## Zr2PdMn3Al2 (space group P3m1), -0.8% biaxial strain in the (10-10) plane
SevenNet-0 (machine-learned potential) results
volume: 16 Å³/atom

## Ba5In (space group P4/mmm)
r2SCAN results
density: 3.890 g/cm³
mean distance to the nearest neighbour: 3.995 Å
lattice constant a: 4.343 Å
lattice constant c: 18.13 Å
mean distance from the In site to its 8 nearest neighbours: 3.647 Å

## VTe (space group Cmcm), biaxial ε_∥ = -2%, (001) plane
PBEsol results
largest spin moment on one atom: 1.947 μB
energy relative to the unstrained cell: 4.235 meV/atom
mean in-plane stress, positive in tension: -1.516 GPa

## SrSbO3 (space group C2/m)
HSE06 results
computed band gap: 1.9 eV

## Au2PbGa2 (space group P63/mmc)
LDA results
volume: 21 Å³/atom

## Li2PbF6 (space group P-31m)
SevenNet-0 (machine-learned potential) results
bulk modulus: 41 GPa

## LaZrNbO6 (space group P-31c), on the lattice of LaTiNbO6
HSE06 results
computed band gap: 5.4 eV

## Pd4Ag3Al (space group I4/mmm), keeping the Pd4Zn3Al lattice
N12 results
density of states within about 0.2 eV of the Fermi level: 0.238 states/eV per atom

## MgAg5Al4 (space group P4/mmm)
LDA results
remark: doubtful: it relaxed to a cell whose proportions differ from the given one's by over 8%
computed band gap: 0.0 eV

## Cu2GeS3 (space group Imm2)
PBEsol results
lattice constant a: 3.757 Å
lattice constant b: 11.06 Å
lattice constant c: 5.231 Å
density: 4.519 g/cm³
mean distance to the nearest neighbour: 2.248 Å
measured: Cu2GeS3 (β, cubic, F-43m): density = 4.36 g/cm³ (calculated from X-ray cell)

## Ba4BiI5 (space group Immm)
PET-OMAD-S (machine-learned potential) results
energy of formation: -1.7 eV/atom

## MgZn4O5 (space group Immm)
BEEF-vdW results
remark: doubtful: it includes the strain energy of another functional's geometry
energy of formation: -1.6 eV/atom